{"formula": "adlayer of acac on Al/Cu-terminated η2-CuAl(001) (axes b < c < a)", "case": "1.23 nm² cell, acac: acetylacetonate", "xc": "rev-vdW-DF2", "remark": "the surface itself rearranges; at best metastable in rev-vdW-DF2; the program warned about an electronic state; may be far too high, as forms that rebuild the surface were set aside", "Φ(θ = 4.9 nm⁻²) [eV]": 3.19, "average net Bader charge on each adsorbate at 4.9 nm^-2 [e]": -1.17}